Simulation summary

| formula | system | method | remark | result |
|---|---|---|---|---|
| InGaZnO₄ (amorphous, quench rate = 3 K/ps) | Ga atom (neighbours O at 1.85, 1.92 and 1.94 Å; nearest metal Ga at 2.99 Å; 3.69 Å from the defect) with the most spin in its sphere at an O vacancy holding one H (charge 0; as H on metal; the missing O was bonded to 1 In and 2 Ga; nearest metals Ga at 1.8 Å, Ga at 2.2 Å, In at 2.4 Å, In at 3.2 Å and In at 3.7 Å) | r²SCAN | a learned potential made the glass; it may ionize in a larger cell; this form is never the stable one in HSE06 | site-projected s spin magnetisation (PAW sphere) 0.191 electrons; p component of the local spin magnetization in the PAW sphere 0.103 electrons; net spin of d character in the atom's projector augmented-wave sphere 0.000 electrons |
| a-In–Ga–Zn–O with cation ratio In:Ga:Zn = 1:3:2 | Ga atom (neighbours O at 1.88, 1.88 and 1.90 Å; nearest metal Zn at 2.98 Å; 2.13 Å from the defect) with the most spin in its sphere at an O vacancy holding one H (charge 0; as H on metal; the missing O was bonded to 2 Ga and 1 Zn; nearest metals Ga at 2.0 Å, Zn at 2.0 Å, Ga at 2.1 Å, Ga at 3.4 Å and Zn at 3.9 Å) | r²SCAN | a learned potential made the glass; this form is never the stable one in HSE06 | site-projected s spin magnetisation (PAW sphere) 0.200 electrons; p component of the local spin magnetization in the PAW sphere 0.147 electrons; net spin of d character in the atom's projector augmented-wave sphere -0.005 electrons |
| a-In–Ga–Zn–O with cation ratio In:Ga:Zn = 1:3:6 | Zn atom (neighbours O at 1.85, 1.93, 1.95 and 2.00 Å; nearest metal Zn at 2.82 Å; 5.89 Å from the defect) at an O vacancy holding one H (charge 0; as H on metal; the missing O was bonded to 1 Ga and 3 Zn; nearest metals Zn at 1.5 Å, Ga at 2.0 Å, Zn at 2.5 Å, Ga at 3.1 Å and Zn at 3.1 Å) | HSE06 on r2SCAN geometries | a learned potential made the glass; this form is never the stable one in HSE06 | site-projected s spin magnetisation (PAW sphere) 0.002 electrons; p component of the local spin magnetization in the PAW sphere 0.003 electrons; net spin of d character in the atom's projector augmented-wave sphere 0.001 electrons |
| In-Zn-O in the amorphous phase (In:Zn at. ratio 1:2) | H atom (neighbours Zn at 1.75 Å (which has 5 O), Zn at 1.77 Å (4 O); nearest O at 2.44 and 2.54 Å) at an O vacancy with one H 2.0 Å away (charge 0; as H on metal; the missing O was bonded to 2 In and 2 Zn; the metals nearest to the vacant site are Zn at 1.9 Å, In at 2.0 Å, In at 2.2 Å, Zn at 3.0 Å and Zn at 3.3 Å) | HSE06 on r2SCAN geometries | a learned potential made the glass; it may ionize in a larger cell; this form is never the stable one in HSE06 | site-projected s spin magnetisation (PAW sphere) 0.026 electrons |
| a-In–Ga–Zn–O with cation ratio In:Ga:Zn = 1:4:1 | H atom (neighbours Ga at 1.60 Å (which has 3 O), Ga at 2.07 Å (3 O); nearest O at 2.62 and 2.81 Å) at an O vacancy holding one H (charge 0; as H on metal; the missing O was bonded to 2 Ga and 1 Zn; nearest metals Ga at 1.8 Å, Ga at 1.9 Å, Zn at 2.1 Å, Zn at 3.5 Å and In at 3.7 Å) | r²SCAN | a learned potential made the glass; it may ionize in a larger cell; this form is never the stable one in HSE06 | site-projected s spin magnetisation (PAW sphere) -0.005 electrons |
| amorphous In-Zn oxide (In:Zn = 2:1) | H atom (neighbours Zn at 1.66 Å (which has 4 O), Zn at 1.91 Å (4 O), In at 2.35 Å (4 O); nearest O at 2.60 and 2.82 Å) at an O vacancy holding one H (charge 0; as H on metal; the missing O was bonded to 2 In and 1 Zn; nearest metals In at 2.1 Å, In at 2.2 Å, Zn at 2.8 Å, In at 3.5 Å and Zn at 3.7 Å) | LAK on r2SCAN geometries | a learned potential made the glass; it may ionize in a larger cell; this form is never the stable one in HSE06 | site-projected s spin magnetisation (PAW sphere) 0.009 electrons |
| Ga-Zn-O in the amorphous phase (Ga:Zn at. ratio 5:1) | O atom (neighbours Ga at 1.87 Å (which has 4 O), Ga at 1.95 Å (5 O), Ga at 2.00 Å (4 O); 1.79 Å from the defect) at an O vacancy with one H 2.9 Å away (charge 0; as H on metal; the missing O was bonded to 3 Ga; the metals nearest to the vacant site are Ga at 1.7 Å, Ga at 1.8 Å, Ga at 2.2 Å, Ga at 3.4 Å and Ga at 3.4 Å) | HSE06 on r2SCAN geometries | a learned potential made the glass; this form is never the stable one in HSE06 | site-projected s spin magnetisation (PAW sphere) 0.008 electrons; p component of the local spin magnetization in the PAW sphere 0.063 electrons |
| amorphous Ga-Zn oxide (Ga:Zn = 2:1) | H atom (neighbours Zn at 1.66 Å (which has 3 O), Ga at 1.83 Å (4 O); nearest O at 2.40 and 2.54 Å) at an O vacancy holding one H (charge 0; as H on metal; the missing O was bonded to 2 Ga and 2 Zn; nearest metals Zn at 1.9 Å, Ga at 2.0 Å, Zn at 2.4 Å, Ga at 2.4 Å and Zn at 3.4 Å) | HSE06 on r2SCAN geometries | a learned potential made the glass; it may ionize in a larger cell; this form is never the stable one in HSE06 | site-projected s spin magnetisation (PAW sphere) 0.014 electrons |
| a-In–Ga–Zn–O with cation ratio In:Ga:Zn = 2:1:3 | O atom (neighbours Zn at 1.89 Å (which has 3 O), Zn at 1.93 Å (4 O), Zn at 2.06 Å (5 O), Zn at 2.14 Å (5 O); 2.22 Å from the defect) at an O vacancy with one H 3.5 Å away (charge 0; as H on metal; the missing O was bonded to 1 Ga and 3 Zn; the metals nearest to the vacant site are Zn at 1.6 Å, Zn at 2.0 Å, Zn at 2.0 Å, Zn at 2.2 Å and Zn at 3.2 Å) | r²SCAN | a learned potential made the glass; this form is never the stable one in HSE06 | site-projected s spin magnetisation (PAW sphere) 0.003 electrons; p component of the local spin magnetization in the PAW sphere 0.047 electrons |
| a-In–Ga–Zn–O with cation ratio In:Ga:Zn = 1:1:4 | H atom (neighbours Ga at 1.68 Å (which has 4 O), Zn at 1.71 Å (4 O), Zn at 2.20 Å (4 O); nearest O at 2.38 and 2.41 Å) at an O vacancy holding one H (charge 0; as H on metal; the missing O was bonded to 2 Ga and 2 Zn; nearest metals Ga at 1.8 Å, Zn at 1.8 Å, Zn at 2.5 Å, Ga at 2.6 Å and Zn at 3.3 Å) | HSE06 on r2SCAN geometries | a learned potential made the glass; it may ionize in a larger cell; this form is never the stable one in HSE06 | site-projected s spin magnetisation (PAW sphere) 0.002 electrons |
| a-In–Ga–Zn–O with cation ratio In:Ga:Zn = 5:1:3 | In atom (neighbours O at 2.02, 2.09, 2.24 and 2.28 Å; nearest metal Zn at 3.17 Å; 1.91 Å from the defect) at an O vacancy with one H 2.3 Å away (charge 0; as H on metal; the missing O was bonded to 3 In and 1 Zn; the metals nearest to the vacant site are In at 1.9 Å, In at 2.0 Å, In at 2.7 Å, Zn at 2.7 Å and In at 3.4 Å) | r²SCAN | a learned potential made the glass; the structure isn't a minimum in HSE06; this form is never the stable one in HSE06 | site-projected s spin magnetisation (PAW sphere) 0.041 electrons; p component of the local spin magnetization in the PAW sphere 0.050 electrons; net spin of d character in the atom's projector augmented-wave sphere 0.015 electrons |
| Ga-Zn-O in the amorphous phase (Ga:Zn at. ratio 1:1) | Ga atom (neighbours O at 1.81, 1.86, 1.87 and 1.92 Å; nearest metal Ga at 3.04 Å; 4.73 Å from the defect) at an O vacancy holding one H (charge 0; as H on metal; the missing O was bonded to 1 Ga and 3 Zn; nearest metals Zn at 1.8 Å, Zn at 1.9 Å, Ga at 1.9 Å, Ga at 2.9 Å and Zn at 3.0 Å) | HSE06 on r2SCAN geometries | a learned potential made the glass; it may ionize in a larger cell; this form is never the stable one in HSE06 | site-projected s spin magnetisation (PAW sphere) 0.006 electrons; p component of the local spin magnetization in the PAW sphere 0.002 electrons; net spin of d character in the atom's projector augmented-wave sphere 0.001 electrons |
| a-In–Ga–Zn–O with cation ratio In:Ga:Zn = 3:2:1 | O atom (neighbours Ga at 1.82 Å (which has 3 O), In at 2.15 Å (5 O), In at 2.20 Å (6 O); 3.65 Å from the defect) at an O vacancy holding one H (charge 0; as H on metal; the missing O was bonded to 1 In, 1 Ga and 2 Zn; nearest metals Zn at 1.9 Å, Ga at 1.9 Å, Zn at 2.4 Å, In at 2.4 Å and Ga at 2.6 Å) | LAK on r2SCAN geometries | a learned potential made the glass; this form is never the stable one in HSE06 | site-projected s spin magnetisation (PAW sphere) 0.003 electrons; p component of the local spin magnetization in the PAW sphere 0.064 electrons |
| In-Ga-O in the amorphous phase (In:Ga at. ratio 1:2) | In atom (neighbours O at 2.16, 2.17, 2.22, 2.22, 2.26 and 2.28 Å; nearest metal Ga at 3.10 Å; 5.88 Å from the defect) at an O vacancy holding one H (charge 0; as H on metal; the missing O was bonded to 4 In; nearest metals In at 2.0 Å, In at 2.3 Å, In at 2.4 Å, Ga at 3.4 Å and Ga at 3.6 Å) | HSE06 on r2SCAN geometries | a learned potential made the glass; it may ionize in a larger cell; this form is never the stable one in HSE06 | site-projected s spin magnetisation (PAW sphere) 0.008 electrons; p component of the local spin magnetization in the PAW sphere 0.001 electrons; net spin of d character in the atom's projector augmented-wave sphere 0.000 electrons |
| amorphous In-Ga oxide (In:Ga = 2:1) | O atom (neighbours In at 2.07 Å (which has 5 O), In at 2.15 Å (6 O), In at 2.33 Å (7 O), In at 2.38 Å (7 O); 3.71 Å from the defect) at an O vacancy holding one H (charge 0; as H on metal; the missing O was bonded to 2 In and 2 Ga; nearest metals In at 1.8 Å, Ga at 2.1 Å, In at 2.5 Å, Ga at 2.9 Å and In at 3.0 Å) | LAK on r2SCAN geometries | a learned potential made the glass; it may ionize in a larger cell; this form is never the stable one in HSE06 | site-projected s spin magnetisation (PAW sphere) 0.003 electrons; p component of the local spin magnetization in the PAW sphere 0.047 electrons |
| amorphous In-Ga-Zn oxide (In:Ga:Zn = 1:1:2) | O atom (neighbours Ga at 1.82 Å (which has 4 O), Zn at 1.93 Å (4 O), In at 2.17 Å (4 O); 3.04 Å from the defect) at an O vacancy holding one H (charge 0; as H on metal; the missing O was bonded to 1 In and 2 Zn; nearest metals Zn at 1.7 Å, Zn at 2.0 Å, In at 2.3 Å, Zn at 3.0 Å and Zn at 3.1 Å) | HSE06 on r2SCAN geometries | a learned potential made the glass; this form is never the stable one in HSE06 | site-projected s spin magnetisation (PAW sphere) 0.012 electrons; p component of the local spin magnetization in the PAW sphere 0.107 electrons |
| a-In–Ga–Zn–O with cation ratio In:Ga:Zn = 5:1:6 | H atom (neighbours Zn at 1.72 Å (which has 3 O), Zn at 1.79 Å (3 O); nearest O at 2.59 and 2.70 Å) at an O vacancy holding one H (charge 0; as H on metal; the missing O was bonded to 1 In, 1 Ga and 2 Zn; nearest metals Ga at 1.6 Å, In at 2.0 Å, Zn at 2.6 Å, Zn at 2.7 Å and Zn at 2.7 Å) | HSE06 on r2SCAN geometries | a learned potential made the glass; it may ionize in a larger cell; this form is never the stable one in HSE06 | site-projected s spin magnetisation (PAW sphere) 0.026 electrons |
| amorphous In₂O₃ | In atom (neighbours O at 2.07, 2.09, 2.17, 2.18 and 2.30 Å; nearest metal In at 3.14 Å; 5.12 Å from the defect) at an O vacancy with one H 3.3 Å away (charge 0; as H on metal; the missing O was bonded to 3 In; the metals nearest to the vacant site are In at 1.6 Å, In at 2.1 Å, In at 2.4 Å, In at 3.1 Å and In at 3.8 Å) | r²SCAN | a learned potential made the glass; this form is never the stable one in HSE06 | site-projected s spin magnetisation (PAW sphere) 0.004 electrons; p component of the local spin magnetization in the PAW sphere 0.002 electrons; net spin of d character in the atom's projector augmented-wave sphere 0.001 electrons |
| a-In–Ga–Zn–O with cation ratio In:Ga:Zn = 2:1:2 | Zn atom (neighbours O at 1.85, 1.92 and 1.96 Å; nearest metal Zn at 2.73 Å; 2.33 Å from the defect) at an O vacancy holding one H (charge 0; as H on metal; the missing O was bonded to 1 In and 3 Zn; nearest metals Zn at 1.8 Å, Zn at 2.3 Å, Zn at 2.3 Å, In at 3.1 Å and Zn at 3.6 Å) | LAK on r2SCAN geometries | a learned potential made the glass; this form is never the stable one in HSE06 | site-projected s spin magnetisation (PAW sphere) 0.007 electrons; p component of the local spin magnetization in the PAW sphere 0.016 electrons; net spin of d character in the atom's projector augmented-wave sphere 0.015 electrons |
| a-In–Ga–Zn–O with cation ratio In:Ga:Zn = 4:2:3 | In atom (neighbours O at 2.11, 2.12, 2.13, 2.18, 2.19 and 2.36 Å; nearest metal Zn at 3.12 Å; 7.28 Å from the defect) at an O vacancy holding one H (charge 0; as H on metal; the missing O was bonded to 1 In, 1 Ga and 1 Zn; nearest metals Ga at 2.1 Å, Zn at 2.2 Å, In at 2.5 Å, Zn at 3.0 Å and Zn at 3.5 Å) | LAK on r2SCAN geometries | a learned potential made the glass; it may ionize in a larger cell; this form is never the stable one in HSE06 | site-projected s spin magnetisation (PAW sphere) 0.002 electrons; p component of the local spin magnetization in the PAW sphere 0.001 electrons; net spin of d character in the atom's projector augmented-wave sphere 0.000 electrons |
| a-In–Ga–Zn–O with cation ratio In:Ga:Zn = 2:3:1 | Ga atom (neighbours O at 1.92, 1.93 and 2.04 Å; H at 1.54 Å; nearest metal Ga at 3.15 Å; 1.54 Å from the defect) at an O vacancy with one H 2.3 Å away (charge 0; as H on metal; the missing O was bonded to 2 Ga and 1 Zn; the metals nearest to the vacant site are Ga at 1.6 Å, Zn at 2.6 Å, Ga at 2.9 Å, Zn at 3.4 Å and Ga at 3.4 Å) | LAK on r2SCAN geometries | a learned potential made the glass; this form is never the stable one in HSE06 | site-projected s spin magnetisation (PAW sphere) 0.007 electrons; p component of the local spin magnetization in the PAW sphere 0.007 electrons; net spin of d character in the atom's projector augmented-wave sphere 0.002 electrons |
| amorphous Ga-Zn oxide (Ga:Zn = 1:5) | O atom (neighbours Ga at 1.89 Å (which has 3 O), Zn at 1.94 Å (4 O), Zn at 2.08 Å (4 O), Zn at 2.18 Å (4 O); 3.07 Å from the defect) at an O vacancy holding one H (charge 0; as H on metal; the missing O was bonded to 2 Ga and 1 Zn; nearest metals Ga at 1.8 Å, Ga at 1.8 Å, Zn at 1.9 Å, Zn at 3.3 Å and Zn at 3.4 Å) | LAK on r2SCAN geometries | a learned potential made the glass; it may ionize in a larger cell; this form is never the stable one in HSE06 | site-projected s spin magnetisation (PAW sphere) 0.007 electrons; p component of the local spin magnetization in the PAW sphere 0.056 electrons |
| a-In–Ga–Zn–O with cation ratio In:Ga:Zn = 1:2:1 | O atom (neighbours Ga at 1.85 Å (which has 3 O), Ga at 1.91 Å (4 O), Ga at 2.04 Å (5 O); 2.05 Å from the defect) at an O vacancy with one H 2.0 Å away (charge 0; as H on metal; the missing O was bonded to 2 Ga and 1 Zn; the metals nearest to the vacant site are Ga at 1.6 Å, Zn at 2.1 Å, Ga at 2.3 Å, Ga at 3.1 Å and Zn at 3.1 Å) | HSE06 on r2SCAN geometries | a learned potential made the glass; this form is never the stable one in HSE06 | site-projected s spin magnetisation (PAW sphere) 0.004 electrons; p component of the local spin magnetization in the PAW sphere 0.040 electrons |
| Ga-Zn-O in the amorphous phase (Ga:Zn at. ratio 1:2) | Ga atom (neighbours O at 1.83, 1.86, 1.88 and 1.89 Å; nearest metal Ga at 2.71 Å; 2.32 Å from the defect) at an O vacancy holding one H (charge 0; as H on metal; the missing O was bonded to 3 Ga; nearest metals Ga at 1.7 Å, Ga at 1.9 Å, Ga at 2.3 Å, Zn at 3.4 Å and Zn at 3.7 Å) | LAK on r2SCAN geometries | a learned potential made the glass; it may ionize in a larger cell; this form is never the stable one in HSE06 | site-projected s spin magnetisation (PAW sphere) 0.004 electrons; p component of the local spin magnetization in the PAW sphere 0.002 electrons; net spin of d character in the atom's projector augmented-wave sphere 0.003 electrons |